{"formula": "Al(CH2CHCH2)Cl adsorbed on Al/Co-terminated CoAl(110)", "xc": "rev-vdW-DF2", "remark": "this method missed its lab check", "formation energy (against Al(s), CH4(g), HCl(g) and H2(g)) [eV]": -0.39}
{"formula": "cyclo[CH(Si)CHCHCHCH] adsorbate on the Si-terminated (111) surface of CoSi2", "xc": "RPBE//rev-vdW-DF2", "remark": "the same calculation in rev-vdW-DF2 missed its lab check", "formation energy (against SiH4(g), CH4(g) and H2(g)) [eV]": 6.17}
{"formula": "Cl_O in a-InGaZnO4", "case": "Fermi level at the conduction band edge, reference states ½Cl2 and ½O2, oxygen site with original nearest neighbors Zn (1.97 Å) and In (2.06, 2.20, 2.21 Å)", "xc": "r²SCAN", "remark": "a learned potential made the glass; not checked against measurements; one site in one model", "formation energy (charge +1) [eV]": 1.66, "formation energy (charge -1) [eV]": 2.92}
{"formula": "interstitial O in amorphous In-Ga oxide (In:Ga = 1:5)", "case": "at a site where it rests at charge 0 as a peroxide ion, with O bonded to Ga at 1.91 Å, Ga at 2.07 Å, and O bonded to Ga at 1.98 Å, Ga at 2.29 Å, Fermi level at the conduction band minimum, against ½O2", "xc": "r²SCAN", "remark": "a learned potential made the glass; not checked against measurements, and a related check on crystals missed; a single hole may be bound too weakly; one site in one model", "formation energy (charge -1) [eV]": 0.25}
{"formula": "Rh(CO) adsorbed on Rh(111)", "xc": "RPBE//rev-vdW-DF2", "remark": "the same calculation in rev-vdW-DF2 missed its lab check", "formation energy (against Rh(s), CH4(g), H2O(g) and H2(g)) [eV]": 2.25}
{"formula": "F_i in a-In-Ga-O (In:Ga = 1:2)", "case": "fluoride site at q = -1, bond lengths F–Ga 1.95 Å and F–In 2.11 Å, EF at the CBM, referenced to ½F2", "xc": "HISS", "remark": "a learned potential made the glass; not checked against measurements; one site in one model", "formation energy (charge -1) [eV]": -4.33}
{"formula": "Al(CH3)Cl on Al-terminated γ-TiAl(110)", "xc": "r2SCAN+rVV10//rev-vdW-DF2", "remark": "the same calculation in rev-vdW-DF2 missed its lab check; the slab's lower magnetic state isn't used", "formation energy (against Al(s), CH4(g), HCl(g) and H2(g)) [eV]": -1.83}
{"formula": "molecular O2 trapped interstitially in an amorphous In/Ga/Zn oxide, In:Ga:Zn = 3:1:2", "case": "site: beside a void, form at q = 0: triplet O2, metal bonds: none on either O, EC − EF = 0 eV, reference: O2(g)", "xc": "HSE06", "remark": "a learned potential made the glass; not checked against measurements, and a related check on crystals missed; without dispersion; one site in one model", "formation energy (charge 0) [eV]": 0.79, "formation energy (charge -1) [eV]": 0.51, "formation energy (charge -2) [eV]": 0.73}
{"formula": "Ge vacancy near the interface of coherently strained Si0.5Ge0.5 on a Si(001) substrate", "case": "0.7 Å into the Si0.5Ge0.5 from interface 1, at a site bonded to 1 Ge + 3 Si, Fermi level at the VBM of Si0.5Ge0.5, against Ge", "xc": "HISS", "remark": "one site in one model; a nearby site is lower; a lower state of another sort isn't counted; includes a wider rearrangement of the stack; not checked against measurements", "formation energy (charge 0) [eV]": 3.90, "formation energy (charge -1) [eV]": 4.41}
{"formula": "OSiO adsorbed on the Al/Rh-terminated RhAl(110) surface", "xc": "r2SCAN+rVV10//rev-vdW-DF2", "remark": "the same calculation in rev-vdW-DF2 missed its lab check", "formation energy (against H2O(g), SiH4(g) and H2(g)) [eV]": -2.44}
{"formula": "WO adsorbed on Si-terminated tetragonal WSi2(112)", "xc": "optB88-vdW//rev-vdW-DF2", "remark": "the same calculation in rev-vdW-DF2 missed its lab check", "formation energy (against W(s), H2O(g) and H2(g)) [eV]": -0.51}
{"formula": "CH3CHC(O)CHCHCHC on Ir(111)", "xc": "r2SCAN+rVV10//rev-vdW-DF2", "remark": "the same calculation in rev-vdW-DF2 missed its lab check", "formation energy (against CH4(g), H2O(g) and H2(g)) [eV]": 6.40}
{"formula": "one added water molecule (whole or as two hydroxyls) in amorphous In-Ga oxide (In:Ga = 2:1)", "case": "at a site beside a void where it rests at charge 0 as two hydroxyls, with O bonded to Ga at 1.91 Å, In at 2.25 Å, and O bonded to In at 2.09 Å, In at 2.13 Å, Fermi level at the conduction band minimum, against water vapour", "xc": "HSE06", "remark": "a learned potential made the glass; not checked against measurements, and a related check on crystals missed; without dispersion; one site in one model", "formation energy (charge 0) [eV]": -0.96}
{"formula": "SiHCH2CHCH2 adsorbed on Si-terminated NiSi2(111)", "xc": "RPBE//rev-vdW-DF2", "remark": "the same calculation in rev-vdW-DF2 missed its lab check", "formation energy (against CH4(g), SiH4(g) and H2(g)) [eV]": 2.95}
{"formula": "CH2C(O)O adsorbed on Ru(10-11)", "xc": "rev-vdW-DF2", "remark": "this method missed its lab check", "formation energy (against CH4(g), H2O(g) and H2(g)) [eV]": 1.33}
{"formula": "F_i in a-In-Ga-O (In:Ga = 1:1)", "case": "fluoride site at q = -1, bond lengths F–Ga 1.99 Å and F–In 2.11 Å, EF at the CBM, referenced to ½F2", "xc": "DD-PBE0", "remark": "a learned potential made the glass; not checked against measurements; one site in one model", "formation energy (charge -1) [eV]": -3.40}
{"formula": "Cl_O in amorphous In-Zn oxide (In:Zn = 2:1)", "case": "site: O, original bonds: In 2.10/2.18/2.26/2.26 Å, Fermi level: CBM, reference states: ½Cl2 and ½O2", "xc": "HISS", "remark": "a learned potential made the glass; not checked against measurements; one site in one model; the ion has left its site, so it's more like an interstitial near a neutral vacancy", "formation energy (charge -1) [eV]": 2.81}
{"formula": "F_i in a-In-Zn-O (In:Zn = 1:2)", "case": "fluoride site in the -1 state, F bound to 3 Zn (1.98, 2.10, 2.24 Å), EF at the CB edge, vs. ½F2", "xc": "HISS", "remark": "a learned potential made the glass; not checked against measurements; one site in one model; includes a lasting rearrangement of the glass", "formation energy (charge -1) [eV]": -3.34}
{"formula": "Al(CH3)3F on Al-terminated RuAl(100)", "xc": "rev-vdW-DF2", "remark": "this method missed its lab check", "formation energy (against Al(s), CH4(g), HF(g) and H2(g)) [eV]": -1.71}
{"formula": "H2O/2OH defect from one additional water molecule in amorphous In-Ga-Zn-O (cation composition 3:2:1)", "case": "at a site beside a void where it rests at charge 0 as two hydroxyls, with O bonded to Ga at 1.88 Å, In at 2.24 Å, and O bonded to Ga at 1.98 Å, In at 2.19 Å, In at 2.37 Å, Fermi level at the conduction band minimum, against water vapour", "xc": "DD-PBE0", "remark": "a learned potential made the glass; not checked against measurements, and a related check on crystals missed; without dispersion; one site in one model", "formation energy (charge 0) [eV]": -1.10}
{"formula": "P2 adsorbed on Si-terminated NbSi2(10-12)", "xc": "optB88-vdW//rev-vdW-DF2", "remark": "the same calculation in rev-vdW-DF2 missed its lab check; the surface itself rearranges", "formation energy (against PH3(g) and H2(g)) [eV]": -2.67}
{"formula": "CH3C(O)NC on Co(0001)", "xc": "RPBE//rev-vdW-DF2", "remark": "the same calculation in rev-vdW-DF2 missed its lab check", "formation energy (against CH4(g), NH3(g), H2O(g) and H2(g)) [eV]": 4.93}
{"formula": "C(ads) on Mo(110) predosed with O to 6.2 atoms per nm²", "case": "slab cell with a surface area of 1.12 nm²", "xc": "rev-vdW-DF2", "remark": "this method missed its lab check on clean surfaces; the layer rearranges into a higher form than its reference, and a lower one may exist", "formation energy (against CH4(g) and H2(g)) [eV]": 0.87, "change in adsorption energy from the clean surface (positive if weaker) [eV]": 0.00}
{"formula": "F at an interstitial site in a-Ga2O3", "case": "fluoride site at q = -1, F–Ga bond lengths 1.86 and 2.23 Å, Fermi level at the CBM, referenced to ½F2", "xc": "HISS", "remark": "a learned potential made the glass; not checked against measurements; one site in one model", "formation energy (charge -1) [eV]": -3.98}
{"formula": "SiN(CH3)2 on Si-terminated TaSi2(10-12)", "xc": "RPBE//rev-vdW-DF2", "remark": "the same calculation in rev-vdW-DF2 missed its lab check", "formation energy (against CH4(g), NH3(g), SiH4(g) and H2(g)) [eV]": 1.63}
{"formula": "an O vacancy near the interface of nitrided SiO2 on the polar faces of 4H-SiC", "case": "2.0 Å into the amorphous SiO2 from interface 1, the Si face, (0001), of 4H-SiC against nitrided SiO2, at a site bonded to 2 Si, Fermi level at the VBM of 4H-SiC, against O2 molecules", "xc": "HSE06", "remark": "one site in one model; not checked against measurements", "formation energy (charge 0) [eV]": 5.70}
{"formula": "CH3O on Ni(111)", "xc": "RPBE//rev-vdW-DF2", "remark": "the same calculation in rev-vdW-DF2 missed its lab check", "formation energy (against CH4(g), H2O(g) and H2(g)) [eV]": 1.36}
{"formula": "Si-terminated TiSi(210) (lattice constants b < c < a) with adsorbed SiCl2N(CH3)2", "xc": "RPBE//rev-vdW-DF2", "remark": "the same calculation in rev-vdW-DF2 missed its lab check", "formation energy (against CH4(g), NH3(g), SiH4(g), HCl(g) and H2(g)) [eV]": 0.20}
{"formula": "Al(N(CH3)2)(EtCp) adsorbed on Al/Ni-terminated NiAl(110)", "xc": "optB88-vdW//rev-vdW-DF2", "remark": "the same calculation in rev-vdW-DF2 missed its lab check", "formation energy (against Al(s), CH4(g), NH3(g) and H2(g)) [eV]": 6.11}
{"formula": "SiH2CH3 on Cu(111)", "xc": "optB88-vdW//rev-vdW-DF2", "remark": "the same calculation in rev-vdW-DF2 missed its lab check", "formation energy (against CH4(g), SiH4(g) and H2(g)) [eV]": -0.25}
{"formula": "CH3CHC adsorbed on Si-terminated hexagonal MoSi2(10-11)", "xc": "r2SCAN+rVV10//rev-vdW-DF2", "remark": "the same calculation in rev-vdW-DF2 missed its lab check", "formation energy (against CH4(g) and H2(g)) [eV]": 2.74}
{"formula": "CH2CCHCCH2 adsorbed on Si-terminated PtSi(011) (axes b < a < c)", "xc": "optB88-vdW//rev-vdW-DF2", "remark": "the same calculation in rev-vdW-DF2 missed its lab check", "formation energy (against CH4(g) and H2(g)) [eV]": 5.39}